PET-OMat-S (machine-learned potential) predicts that a mercury-on-zinc substitution in ZrCuSiAs-type LaZnAsO (1 in 8) has an energy of substitution of 1.10 eV.
PET-OMat-S (machine-learned potential) gives AuAg4In (space group P3m1) a softest optical mode frequency at q = 0 (negative if unstable) of 32.92 1/cm.
PBEsol predicts that a platinum-on-zinc substitution in zinc aluminate spinel (space group Fd-3m, cubic) (1 in 4) (remark: doubtful) has a calculated maximum bandgap in the neighbourhood of the Fermi energy of 0.839 eV.
r2SCAN gives orthorhombic MgCuSnS₄ (space group Imma, orthorhombic) a unit-cell parameter a of 7.242 Å, a b of 7.450 Å and a lattice parameter c of 10.30 Å.
r2SCAN+D3(BJ)-ATM+SOC predicts that an arsenic-on-antimony substitution (site 3 of 4) in rhombohedral HgGa₄Sb₄Te (space group R3m, rhombohedral) (1 in 16) (remark: doubtful: it includes the strain energy of another functional's geometry) has an energy of substitution of -0.20 eV.
HSEsol predicts that rhombohedral La₂FeSnO₆ (space group R-3, rhombohedral) (remark: not the ground state) has a highest spin moment of any atom of 3.589 μB.
r2SCAN+D3(BJ) gives Br substituting for S (site 1 of 4) in Ga8TeSe3S4 (space group Pm) (1 in 8) an energy of substitution of 1.30 eV.
rVV10 predicts that a 2D sheet of monoclinic FeTa₂S₆ (space group C2/m, monoclinic) (1 layer) has a cleavage energy of 0.43 J/m².
rVV10 predicts that monoclinic Zr₂Pt₃Se₁₀ (space group C2/m, monoclinic) has a cell volume per atom of 24.0 A^3/atom.
PBEsol gives monoclinic Hf₃TiC₂N₂ (space group C2/m, monoclinic) an electronic density of states near the Fermi level (within about 0.4 eV) of 0.260 states/eV per atom.
PET-OMAD-S (machine-learned potential) predicts that tetragonal Ir₃RhAl₄ (space group I4/mmm, tetragonal) (remark: without LO-TO splitting) has a highest-frequency Γ mode without LO–TO splitting of 418 1/cm.
HSE06 gives an aluminum-on-zinc substitution in tetragonal SrLa₃Zn₂ (space group P4/mmm, tetragonal) (1 in 8) (remark: doubtful: it includes the strain energy of another functional's geometry) an energy of substitution of -0.26 eV.
r2SCAN-L predicts that a neutral yttrium vacancy in tetragonal Y₂PdCu₃Ga₄ (space group P-4m2, tetragonal) (30-atom cell, from the pure elements) (remark: doubtful: it includes the strain energy of another functional's geometry) has an energy of formation of 3.67 eV.
r2SCAN gives monoclinic Zr₂Ta₄Mo₂Si₃Ge (space group C2, monoclinic) a cell volume per atom of 16.6 A^3/atom.
HSEsol predicts that a hexagonal MgZnGa(11-20) slab (space group P-6m2, hexagonal) (6.5 Å film) has a calculated bandgap of 0.00 eV.
r2SCAN predicts that Ta6Nb2CN3 (space group P2/m) has a unit-cell parameter a of 5.373 Å, a b of 3.103 Å and a lattice parameter c of 9.743 Å.
WC gives trigonal Mg₂In₇ (space group P-31m, trigonal) (remark: doubtful: the k-mesh, or the interpolation on it, may be too coarse) an electronic density of states near the Fermi level (within about 0.2 eV) of 0.288 states/eV per atom.
HSE06 gives a neutral In vacancy (site 2 of 4) in In4GaAs3Sb2 (space group Cm) (30-atom cell, from the pure elements) (remark: doubtful: it includes the strain energy of another functional's geometry) an energy of formation of 3.76 eV.
r2SCAN gives orthorhombic Zn₂CdHgAs₈ (space group C222, orthorhombic) (remark: doubtful: the gap is so narrow that the bands may be inverted) an electron effective mass of 0.08 m_0.
PBEsol gives cubic tungsten dioxide (space group Fm-3m, cubic) a calculated bandgap of 0.00 eV.
LDA gives As substituting for Sb (site 3 of 3) in Ga3PSb2 (space group Pmm2) (1 in 8) a calculated occupied-unoccupied gap of 0.028 eV.
MACE-MPA-0 (machine-learned potential) predicts that tetragonal Mg₂Ir₂Si (space group P4/mbm, tetragonal) has an E_f of -0.52 eV atom⁻¹.
HSE06 predicts that As substituting for O (next to 4 La) in La2Zr2O7 (space group Fd-3m) (1 in 28) has a calculated maximum bandgap in the neighbourhood of the Fermi energy of 2.568 eV, a calculated occupied-unoccupied gap of 1.381 eV, a total magnetic moment per cell of 1 μB and a highest spin moment of any atom of 0.496 μB.
OFR2 gives a neutral Si vacancy (8-fold site) in C49 TiSi2 (space group Cmcm) (30-atom cell) an electronic density of states near the Fermi level (within about 0.4 eV) of 0.330 states/eV per atom.
GAM predicts that a monoclinic V₂Au(001) slab (space group C2/m, monoclinic) (11.8 Å film) has an electronic density of states near the Fermi level (within about 0.2 eV) of 1.132 states/eV per atom.
PBEsol predicts that monoclinic Li₃AcAsP (space group C2/m, monoclinic) has an aggregate compressional wave velocity VP of 4.598 km s⁻¹, a polycrystalline transverse sound velocity of 2.824 km s⁻¹ and a Debye characteristic temperature from elastic data of 346.9 K.
PBEsol predicts that an orthorhombic LaIrAl₂(001) slab (space group Cmcm, orthorhombic) (3.7 Å film) has a surface energy per unit area of 1.57 J/m².
r2SCAN+rVV10 gives a tetragonal CaRh₂Al₂(100) slab (space group P4/mbm, tetragonal) (3.7 Å film) a work function Φ of 4.24 eV.
PBEsol predicts that a neutral Zr-on-Hf antisite in HfZr (space group P-6m2) (under +3% of biaxial strain in the (0001) plane, 36-atom cell, Hf-rich) has an energy of formation of -0.06 eV.
SevenNet-l3i5 (machine-learned potential) predicts that a neutral nitrogen vacancy (site 14 of 16) in triclinic ordered Si₁.₂₅Ge₁.₇₅N₄ (space group P1, triclinic) (28-atom cell, from the pure elements) has an energy of formation of 2.80 eV.
r2SCAN predicts that a neutral platinum interstitial in tetragonal Y₃Pt₁₂Ga (space group P4/mmm, tetragonal) (32-atom cell) has an electronic density of states near the Fermi level (within about 0.4 eV) of 0.543 states/eV per atom.
r2SCAN+D3(BJ) predicts that rhombohedral Li₂HCl (space group R-3m, rhombohedral) (remark: doubtful: it includes the strain energy of another functional's geometry) has an E_f of -1.21 eV atom⁻¹.